Calculated properties

formula, space group, theory, smallest first-neighbour distance of scandium [Å], longest Sc–X distance (X = first-shell neighbor) [Å]
KSc2CuO4, "C2/m, monoclinic", GGA-PBEsol, 1.986, 2.176
Sc2In2GaN5, Cm, r2SCAN meta-GGA, 2.200, 2.351
YSc2N3, "C2/m, monoclinic", DFT-LDA, 2.234, 2.288
LaYSc2O6, "Cm, monoclinic", DFT-LDA, 1.977, 2.237
Sc7Cl10, C2/m, GGA-PBEsol, 2.420, 2.660
Sc4Ir7Co, "C2/m, monoclinic", GGA-PBEsol, 2.919, 3.172
ScVAs2Br2, "Pm, monoclinic", PBE+D3(BJ), 2.669, 2.701
InGaScAlO6, Cm, GGA-PBE, 2.044, 2.263
LaScO3, "C2/m, monoclinic", r2SCAN meta-GGA, 1.998, 2.204
YScInN3, "C2/m, monoclinic", r2SCAN meta-GGA, 2.246, 2.375
Sc2Ti2O7, C2/m, GGA-PBEsol, 2.043, 2.161
Sc2O3, "C2/m, monoclinic", r2SCAN meta-GGA, 2.005, 2.353
Sc2Al3B3N8, Pm, r2SCAN meta-GGA, 2.006, 2.278
Sc5InN6, C2/m, GGA-PBEsol, 2.190, 2.263
ScTaO4, "Pc, monoclinic", r2SCAN meta-GGA, 2.077, 2.269